rVV10 gives SiF4 (I-43m) (at 2 GPa) a lowest optical phonon at the zone centre (negative if imaginary) of 154.8 cm⁻¹.
GGA-PBEsol gives ZrCo2P2 (P-3m1) (+3% uniaxial strain along [11-20]) a density of states within about 0.2 eV of the Fermi level of 0.824 states/eV per atom, an energy relative to the unstrained cell of 7.429 meV/atom and a uniaxial stress, positive in tension of 5.960 GPa.
PET-OMat-S (machine-learned potential) predicts that CaMgZn2Al (I-4m2) (+0.75% biaxial strain in the (001) plane) has a lowest optical phonon at the zone centre (negative if imaginary) of 103.1 cm⁻¹.
r²SCAN gives SrMg2O3 (Immm) an energy of formation of -2.90 eV/atom.
r²SCAN predicts that Ni2CuZn4 (I4/mmm, #139) has a density of states within about 0.2 eV of the Fermi level of 0.317 states/eV per atom.
HSE predicts that LaScCN2O2 (P3m1, #156) (constrained to the LaYCN2O2 lattice) has a mean distance to the nearest neighbour of 1.776 Å and a mean distance from the Sc site to its 4 nearest neighbours of 2.213 Å.
GGA-PBEsol predicts that V5Ni (Cmmm, #65) (at 3 gigapascals) has a density of states within about 0.2 eV of the Fermi level of 1.190 states/eV per atom.
r²SCAN+D3(BJ) predicts that LiBiOSe (P4/nmm, #129) has a mean electron mass of 0.27 m_e.